Calculated properties

compound  symmetry  case  method  remark  result
diamond cubic Si  Fd-3m  C_i–Al_Si center, charge 0, spin 1/2, about C2v symmetry, nucleus: Si with 3 Si at 2.33 to 2.34 Å and 1 Al at 2.35 Å, 3.51 Å from the atom with the most spin, mean of 2 alike  DD-PBE0 on HSE06 geometries  -  net unpaired spin inside the atomic Voronoi polyhedron 0.038 electrons
gaseous BCl2(NH2)  -  name: aminodichloroborane  ωB97M-V//ωB97X-D3(BJ)  -  energy change of the cation on relaxation from the neutral geometry -0.33 eV
bare (0001)-oriented ruthenium surface  -  surface Ru atom (bonded to 9 Ru, and to Cl and Ta of the adsorbate; level with the adsorbate-free surface's top heavy atom) beside the adsorbed product of the step TaCl5 → TaCl4* + Cl*, θ = 0.99 nm⁻²  RPBE ΔSCF on r²SCAN+rVV10 geometries  its lab check passed, but had no case like this; the product may have lower forms  Ru 3d5/2 XPS peak position on a Fermi-referenced binding-energy scale calibrated with one measured line 279.76 eV; Ru 3d5/2 chemical shift referenced to the substrate's own Ru 3d5/2 line -0.24 eV
the reaction WHCp2* → WH(Cp)* + (Cp)* on W(110)  -  -  RPBE//rev-vdW-DF2  -  forward barrier Ea,fwd, referenced to the adsorbed reactant 0.10 eV
heavily doped InAs (F-43m) with 3.7% substitution of In by Si ([Si] = 6.6×10²⁰ cm⁻³)  -  neutral dopants in a periodic supercell, lattice constants fixed at the undoped r2SCAN+rVV10 values, without SOC  HSE06 on r²SCAN geometries  not checked against measurements; the sampled k-points may miss some valleys  εF − εc for the undoped host with a jellium background at matched electron concentration 1.402 eV
one tin atom incorporated on the nickel sublattice of NiSi at 1.7 Å below the Ni/Si-terminated (111) face  -  indexed with b < a < c, Sn off-site after relaxation  rev-vdW-DF2  this method missed its lab check on pure metals; metastable, as the impurity lies over 1 eV lower away from the site  substitution energy (Sn taken from solid α-Sn, Ni returned to ferromagnetic solid Ni) 2.61 eV
In-Ga-O in the amorphous phase (In:Ga at. ratio 3:1)  -  O atom (of a hydroxyl; neighbours Ga at 1.91 Å (which has 5 O), Ga at 1.95 Å (5 O); H at 0.978 Å; 0.98 Å from the defect) at interstitial H (charge +1; as a hydroxyl; nearest metals Ga at 2.4 Å, In at 2.5 Å, Ga at 2.5 Å, In at 2.6 Å and In at 3.3 Å)  DFT (r2SCAN)  not checked against measurements; a learned potential made the glass; without the cell's charged background, about 0.2 eV higher per unit of positive charge; with the core hole its sign may differ  O 1s XPS binding energy shift (initial-state approximation) referenced to the mean of all O sites in the defect-free film 0.61 eV; initial-state chemical shift of the O 1s XPS binding energy from the same atom's defect-free value 1.26 eV
4H-SiC (000-1) surface with the remaining sites H-covered  -  reaction Cl* + H* → HCl(g) (recombinative desorption) at two neighbouring top atoms (C-Cl and C-H), 0.98 nm² simulation cell  rev-vdW-DF2//r²SCAN+rVV10  not checked against measurements  reaction energy to the separated products 3.61 eV